DFT results

rMS-RPBEl predicts that Mg4YCu2 (space group R-3m) has an electronic density of states near the Fermi level (within about 0.4 eV) of 0.375 states/eV per atom.
HSE06 gives a neutral titanium-on-palladium antisite defect in Al8PdTi2 (space group P4/mmm, #123) (44-atom simulation cell) an electronic density of states near the Fermi level (within about 0.4 eV) of 0.379 states/eV per atom.